Simulation summary

tetragonal Tl2HgSnTe4 [I-42m] was studied in QSGW, where its least direct gap by QSGW equals 1.22 eV.

the cubic Pr4As3 (211) surface [I-43d] (alternative termination) was studied in r2SCAN+rVV10, where its surface energy equals 1.19 J/m².

hexagonal HgNbHS2 [P-6m2] was studied in r2SCAN+rVV10, where its density equals 6.79 g/cm³, its energy above competing phases equals 18 meV/atom and its cohesive energy equals 3.98 eV/atom.

Within GGA-PBEsol, cubic LiCuAs [F-43m] is found to have a bulk modulus of 79 GPa.

Within r2SCAN+rVV10, YHf3S6 [C2/m] is found to have a magnetic moment of 0.00 μB per atom.

Within r2SCAN meta-GGA, the (111) surface of Ru2MnGe [Fm-3m] is found to have a surface energy of 2.73 J/m².

pyrite-type NiS2 was studied in r2SCAN meta-GGA, where its largest atomic moment equals 1.31 μB, its magnetisation equals 0.00 T and its lead of parallel spins over the best other order equals -90 meV per magnetic atom. As measured, NiS2 (Pa-3) has an ordered moment of 1.17 μB (for Ni).

orthorhombic Sc5MoTcC7 [Amm2] was studied in isotropic Eliashberg theory in r2SCAN, where its superconducting temperature by isotropic Eliashberg theory in r2SCAN equals 0.0 K.